wurtzite GaN (P6₃mc, No. 186), tungsten in an interstitial position, net magnetization 2 μB (q = +2), 1 μB (q = +1), metastable geometry for q = +2 / HSE06 (remark: the carrier changes its orbital on the way; such barriers missed their lab check, and real ones can be far lower) / classical activation energy for electron capture at charge +2, from the CC diagram 0.08 eV / Marcus-theory energy barrier to electron capture, initial charge +2 0.00 eV
the gas-phase dissociative ionization e⁻ + SnFCl → SnF + Cl⁺ + 2 e⁻ / CCSD(T)//ωB97X-D3(BJ) (remark: not checked against measurements) / thermodynamic energy threshold E_thr at 0 K 16.92 eV
elementary step CH₂CH* → C₂H₂* + H* at the Al/Rh-terminated (110) surface of RhAl / harmonic transition-state theory on r2SCAN+rVV10//rev-vdW-DF2 (remark: the same calculation in rev-vdW-DF2 missed its lab check on barriers) / log10 k_fwd (s⁻¹) at 200 °C 6.6 / log10 k_fwd (s⁻¹) at 300 °C 7.7 / log10 k_fwd (s⁻¹) at 400 °C 8.5 / log10 of the reverse rate constant in s⁻¹ at 300 °C, per site at unit coverages 2.1
zinc-blende SiGe, native germanium interstitial, an ordered alloy, charge +1, spin 1/2, about Cs symmetry, nucleus: Si with 4 Ge at 2.40 to 2.51 Å and 1 Si at 2.44 Å, 2.44 Å from the atom with the most spin, mean of 2 alike / r2SCAN on HSE06 geometries (remark: this charge is never the stable one; the isotropic part lacks core polarization) / Fermi-contact hyperfine coupling a for silicon-29 -47.6 MHz / axial spin-dipolar term b of the ²⁹Si A-tensor (A∥ = a_iso + 2b) -1.70 MHz
C-type Y₂O₃, fluorine substitutional on oxygen adjacent to the yttrium vacancy, charge -2, on the Y site with 6 O at 2.28 Å, atom: O with 3 Y at 2.13 to 2.24 Å, 2.6 Å from the defect / HSE06 ΔSCF on r2SCAN geometries (remark: such values missed their lab check) / ΔBE(O 1s) vs. defect-free bulk -1.33 eV
gas-phase reaction Ge(acnac)2 → Ge(acnac) + acnac, acnac: 4-methylamino-3-penten-2-onato / ωB97M(2)//PBE0-D3(BJ) (remark: not checked against measurements) / bond dissociation enthalpy (BDE) at 298 K 312.8 kJ/mol
Si2 Ti1 (Fddd, No. 70), cobalt substitutional on silicon / optB86b-vdW on r2SCAN geometries / local magnetic moment on Co 0.84 μ_B
interstitial H near the interface of Al2O3 on GaN(0001), 0.6 Å into the amorphous Al2O3 from interface 1, the Ga face, (0001), of GaN against Al2O3, bonded to 1 O at charge +1, bonded to 1 Al at charge -1 / HSE06 (remark: one site in one model; shallow levels aren't counted; its depth differs with its charge) / equilibrium trap charge state with the Fermi level at Ev of GaN 1 e / thermodynamically stable charge state at EF = E_CBM in GaN -1 e
MnP-type NiSi(010) / 7 atomic planes of N-terminated rock-salt TiN(111) / bcc W(110) junction, lowest layer listed first, matched at 4:15:16 surface cells, strain within 4.1%, close-packed rows parallel / PBEsol + Landauer transport (remark: the same calculation in r2SCAN missed its lab check on sharp joins of pure metals; an idealized interface; may not be converged; a lower structure may exist) / RA product 6.67 fΩ m² / average reflection probability for electrons incident from the lower NiSi 78.9 % / average electron reflection coefficient, incident from the top W 86.2 % / area-normalised Landauer conductance, G/A 0.1237 ×10¹⁵ S/m²
(101̄3) TB in WC (WC type) / r2SCAN / largest interstitial void radius, measured to the nearest nucleus 1.94 angstrom
gaseous SnMe3(NC4H8)⁻, doublet, anion of: trimethyl(pyrrolidino)tin / ωB97X-D3(BJ) (remark: the ion is at best metastable) / zero-point energy 6.077 eV
gaseous WOI, name: iodooxotungsten / PBE0-D3(BJ)//ωB97X-D3(BJ) (remark: not checked against measurements; probably a little low, as the bonds to iodine come out too short) / vertical electron affinity (VEA) 1.62 eV
the aqueous equilibrium [Ti(OH)4(H2O)2] + C3H7NO2 ⇌ [Ti(C3H6NO2)(OH)3(H2O)] + 2 H2O, ligand, in any protonation state: L-alaninate / ωB97M-V/SMD//B3LYP-D4 with 12 explicit outer waters plus a DLPNO-CCSD(T) correction found without them (remark: not checked against measurements, and ωB97M-V/SMD's mean absolute error on binding constants is 1.8 log units) / log K at 25 °C 6.5
reaction Ru(acac)2(CO)2* + O* → Ru(acac)2(CO)* + CO2* on Ru(10-15), acac: acetylacetonate / RPBE//rev-vdW-DF2 (remark: only an estimate, as no saddle converged) / activation barrier from reactants adsorbed at infinite separation 1.65 eV
InGaZnO4 (P2/m), Sn on In's site next to a vacancy of Ga, with its cations ordered, in its lowest form at each charge / HSEsol (remark: the supercell may bias an open shell's anisotropy; not checked against measurements) / slope of defect formation energy vs. (001) biaxial tensile strain, charge state -1, Fermi level at VBM -91 meV/% / rate of change of formation energy with axial tensile strain, stress applied along [100] only, charge -1, electron chemical potential at the valence band maximum -12 meV/%
gaseous GaMe3(CO)⁻, doublet, anion of: carbonyltrimethylgallium / ωB97X-D3(BJ) / distance from the Ga centre to the nearest ligand C atom 2.025 angstrom / maximum centre-to-ligand Ga–C distance 2.125 angstrom / min ∠C-Ga-C 105 degrees / largest C–Ga–C bond angle 113 degrees
Ta₃N₅ with an amorphous structure, reaction Ta-N + HF → Ta-F + H-N of one molecule with one Ta-N bond, one typical site with d(Ta–N) = 2.07 Å, CN(attacked Ta) = 5 N, CN(leaving N) = 3 Ta, ∠Ta–N–Ta = 103° and 121° to this bond, no molecule present yet / r2SCAN+rVV10 (remark: a learned potential made the glass) / Bader atomic charge Q of the attacked tantalum centre 2.52 e / AIM charge on the departing nitrogen atom -1.53 e
(100) face of Cu₂O with 5.6 bridging OH groups per square nanometer, as a model of natively oxidized copper, against methylated amorphous SiO₂ with 2.8 Si-CH₃ and 1.4 OH groups per square nanometer, as a model of SiOCH, initial uptake of bis(ethylcyclopentadienyl)ruthenium with no inhibitor, precursor pressure of 10 Pa / transition-state theory on r2SCAN+rVV10 (no better than guessing on published processes) (remark: this method missed its lab check on sticking probabilities; first steps on ideal surfaces, not a film's selectivity; one patch of a glass that a learned potential made; the slab may have a lower form; this approach missed its lab check on selectivity; uptake on SiOCH may be too high; uptake on oxidised Cu may be too high) / lg of the uptake rate on surface-oxidised Cu relative to that on SiOCH, at 250 °C 9.8 / lg of the uptake rate on surface-oxidised Cu relative to that on SiOCH, at 350 °C 7.6
gas-phase reaction SiH3(NC4H8) → SiH2 + pyrrolidine, NC4H8: pyrrolidino / PBE0-D3(BJ) / imaginary frequency of the transition state (absolute value) 1534 1/cm / length of the Si-H bond being cleaved at the first-order saddle point 1.606 angstrom / length of the Si-N bond being cleaved at the first-order saddle point 1.863 angstrom / interatomic distance between nitrogen and hydrogen in the transition state, for the bond that forms 1.399 angstrom
4H-SiC(0001), with one H on each top Si atom, O atom (in H3O4Ru; bonded to H and Ru, and to Si of the surface; O-Ru 2.25 Å, O-surface Si 1.70 Å) of reacted RuO4 (split into ORu (on C and Si) and 3 × OH (with H from the slab, on Si)), coverage 1.02 per nm² / PBEsol ΔSCF on r2SCAN+rVV10 geometries (remark: its lab check passed, but had no case like this; other products may be lower) / O 1s XPS peak position on a binding-energy scale zeroed at the adsorbate-free surface's vacuum level and calibrated with one measured line 538.00 eV
Al1 Cu3 (Pmmn, No. 59), hop of a host Cu atom into an adjacent Cu vacancy, 2.56 Å hop between equivalent Cu(4e) sites, fractional vector (0, 0.5, 0), a < b / r2SCAN (remark: not checked against measurements) / saddle-point energy relative to the initial state 0.74 eV
wurtzite Al0.67Sc0.33N with Ga on 25% of the cation sites, stress-free, one quasi-random Al20Sc16Ga12N48 cell, single domain / PBEsol (remark: the same calculation in r2SCAN+rVV10 missed its lab check) / d33 20.9 pm/V / d31 -7.8 pm/V / d15 -3.1 pm/V / effective piezoelectric coefficient d33,f of a clamped film along c 11.16 pm/V
AlN(10-10), with one NH2 on each top Al and one H on each top N, reaction N-H* + N-AlEt2* → (N)2AlEt* + C2H6 (later ligand exchange; following N-H* + AlEt3 → N-AlEt2* + C2H6; the grafted Al is bonded to one N and one NH2 of the surface), 0.93 nm² cell / transition-state theory on RPBE//r2SCAN+rVV10 (remark: r2SCAN+rVV10 missed its lab check on barriers; a higher saddle may lie on the way; a lower path may exist) / base-10 logarithm of the barrier-crossing rate constant in s⁻¹ at 100 °C -3.7 / base-10 logarithm of the barrier-crossing rate constant in s⁻¹ at 200 °C -0.2 / base-10 logarithm of the barrier-crossing rate constant in s⁻¹ at 300 °C 2.0 / base-10 logarithm of the barrier-crossing rate constant in s⁻¹ at 400 °C 3.6
Al3Sc, (132) surface, L12 structure, unreconstructed, vicinal to (111), lowest-energy edge termination in PBEsol at midway chemical potentials, whose least coordinated atom is Sc with 6 neighbours, with 0.33 more Sc atoms per period than the crystal and its terraces would have / RPBE on rescaled PBEsol geometries (remark: not checked against measurements) / γ_surf (chemical potentials midway between the pure elements' limits) 1.4 J m-2